First-principles data

Formula, Space group, System, Theory, Result, experiment
Pd4Ca3Si4, Immm, -, r2SCAN, incompressibility 102 GPa, -
Nb2Ru3Pt3, Pmmm, -, r2SCAN, enthalpy of formation -0.5 eV atom⁻¹, -
RhLi2Ge, F-43m, -, r2SCAN, G 41.9 GPa; Young's modulus 110 GPa, -
VO2(M1), P21/c, -, r2SCAN+U, calculated density 4.66 g/cm^3; energy above the convex hull of competing phases -17 meV atom⁻¹, "density 4.65 g/cm³ (monoclinic, X-ray density)"
BaV3O8, Cm, -, r2SCAN, cell volume per atom 13 Å^3/atom, -
InCu2BS4, I-4, -, r2SCAN, calculated density 4.53 g/cm^3; energy above the convex hull of competing phases 27 meV atom⁻¹; cohesive energy (E_coh) 4.04 eV atom⁻¹, -
Mn3Ca2O8, C2/m, "double counting: following, bands: pbesol, kelvin: 600", "PBEsol+DMFT at 600 K, paramagnetic", "E_g (DMFT, paramagnetic) 2.24 eV; largest long-lived local moment of the paramagnet along a single axis from dynamical mean-field theory 2.97 Bohr magnetons; largest unscreened (instantaneous) local moment along one axis within DMFT 3.16 Bohr magnetons", -
NiNd2Sb2, P63mc, -, r2SCAN+rVV10, enthalpy of formation -1.1 eV atom⁻¹, -